DFT results

According to r2SCAN meta-GGA, dolomite-type MnSn(BO3)2 (0001) has a surface energy of 1.0 J m-2.

At the r2SCAN meta-GGA level, Ti8C4N3 (001) (C2/m) shows a surface energy of 1.8 J m-2.

At the GGA-PBEsol level, orthorhombic magnesium germanium nitride (010) (Pna21) shows a surface energy of 1.8 J m-2.

At the r2SCAN meta-GGA level, Sb3O4F (101) (P2/c) shows a surface energy of 0.2 J m-2.